Calculated properties

* Ga2InTeSe2 (space group Cm), 2D slab, 1 monolayer: r²SCAN+D3(BJ)-ATM harmonic mean of the directional hole effective masses 0.254 mₑ
* Cd4Si3GeP4As4 (space group P1): GGA-PBEsol harmonic mean of the directional hole effective masses 0.159 mₑ, formation energy referenced to the Cc phases of CdSiPAs and CdGePAs 0.675 meV/atom